Simulation summary

## trigonal LaSiI (P3̄m1)
vdW-DF3-opt2 results
sliding barrier ΔE_slide: 1.46 meV/Å²
sliding energy barrier (higher value if there are two interlayer gaps): 1.46 meV/Å²

## hexagonal Nb₅Se₆S₄ (P6̄m2)
PBE results
E_f: -0.94 eV atom⁻¹

## Be3ZnPo2Te2 (Pm)
HSE06 results
computed bandgap energy: 2.01 eV

## monoclinic ThZrTe₆ (Pm)
r²SCAN+rVV10 results
sliding barrier ΔE_slide: 2.99 meV/Å²
sliding energy barrier (higher value if there are two interlayer gaps): 2.99 meV/Å²

## three-coordinate N next to Nb in the HfO₂ layer of a HfO₂ (2 nm)/SiO₂ (1.3 nm) gate stack
PBEsol results
SiO2-equivalent thickness: 1.75 nm

## trimethylgermanium dimethylamide (200 °C)
B3LYP-D3(BJ) energies with OrbMol vibrations in transition-state theory results
log₁₀(selectivity for oxide): 9.56

## Zr5Ir3B (P63/mcm), (10-10) surface
r2SCAN results
surface energy per unit area: 2.08 J/m²

## trigonal CuCdI₃ (P3̄m1)
DD-r²SCANH with spin-orbit coupling results
computed bandgap energy: 2.45 eV

## Au₃In layer on the (111) face of silver held at 250 °C and 1 Pa
Our DFT code (PBE) results
energy change of the most favourable swap with the second atomic layer: 0.06 eV
activation energy for O + H: 0.41 eV
barrier to reaction between OH and H: 1.35 eV

## tetragonal BaLu₁₁Ir₁₂ (P4/mmm)
r2SCAN results
mean atomic volume: 19.1 A^3/atom

## tetragonal VCuGa₂ (111) (P4/mmm)
RPBE results
dissociative adsorption barrier of gas-phase H₂ (RPBE): 0.00 eV
RPBE activation energy for H₂* dissociation: 0.25 eV
H₂ dissociation TS energy (RPBE): -0.26 eV
RPBE E_ads(H₂, molecular): -0.51 eV
E_ads(dissociated H₂, adjacent fragments, RPBE): -0.48 eV

## calculated AlInAsSb structure
VASP (HSE06, coarse mesh) results
radiative recombination coefficient B: 0.631 10⁻¹⁰ cm³/s
common logarithm of the Auger coefficient for the direct eeh process: -33.23 cm⁶/s
lower of the Γ–X and Γ–L valley separations: 0.109 eV

## rhombohedral Pd₂ZrAl (R3̄m), NM calculation
r2SCAN results
mean atomic volume: 16.9 A^3/atom

## orthorhombic ScGa₂AlO₆ (Pna2₁)
HSE06 results
computed bandgap energy: 5.59 eV

## YPd2In (Fm-3m), (110) surface
PBE results
vacuum work function: 3.61 eV

## Ga-doped Ge (10^20.6 cm⁻³) grown at 900 °C
HSE (25% exact exchange in Si, 33% in Ge) defect energies with mass action results
remark: in holes, at the solubility limit
log10 doping limit (cm⁻³): 20.72

## Ba2Ru3ZnP4 (P42/mcm), (001) surface
r²SCAN+rVV10 results
vacuum work function: 1.76 eV

## tetragonal ThRhGe₃ (100) (I4mm)
r²SCAN+rVV10 results
surface energy per unit area: 1.27 J/m²

## rhombohedral Ba₃Al₂Si₂H₄ (0001) (R3̄m)
r²SCAN+rVV10 results
ionization potential (IP): 3.71 eV

## Sc3PdO (Pm-3m), (100) surface
r2SCAN results
surface energy per unit area: 1.23 J/m²

## NdMg3 (Fm-3m)
r2SCAN results
mass density: 3.55 g/cm³
energy above the lowest-energy combination of other phases: -36 meV/atom
electronic density of states at the Fermi level N(E_F): 0.45 per eV per atom

## orthorhombic barium hydroxybromide (Pnma)
r²SCAN+rVV10 results
self-trapping energy of the hole polaron: 0.89 eV
energy of the self-trapped hole level above the valence band maximum: 2.65 eV

## CsCl-type YAl (110)
r²SCAN+rVV10 results
surface energy per unit area: 1.28 J/m²

## lucabindiite (KAs₄O₆Cl)
G0W0 from r²SCAN, before the exciton results
computed fundamental gap from G0W0 without electron–hole interaction: 5.67 eV

## tetragonal TiSiS (P4/nmm), face: (0 0 1)
r²SCAN, with faces that a learned potential relaxed and DFT didn't results
E_form of a 5 nm particle from MLFF-relaxed slabs not re-relaxed in DFT: -0.922 eV atom⁻¹

## orthorhombic LaCoSi₂ (150) (Cmcm)
r2SCAN results
surface energy per unit area: 1.25 J/m²

## NaCu4Sb2 (R-3m), (0001) surface, another cut
r2SCAN results
surface energy per unit area: 0.50 J/m²

## monoclinic K₄Na₅Lu₉O₁₈ (C2/m)
r2SCAN results
magnetic moment: 0.00 μB per atom

## cubic BaCd (Pm3̄m)
r²SCAN+rVV10 results
computed bandgap energy: 0.00 eV

## orthorhombic KLaSnH (Cmcm)
r2SCAN results
mean atomic volume: 29.7 A^3/atom

## rhombohedral PdTe₃ (R3̄m)
r²SCAN+rVV10 results
mean atomic volume: 25.9 A^3/atom

## Tl2Zn2O3 (R32)
r²SCAN+rVV10 results
magnetic moment: 0.00 μB per atom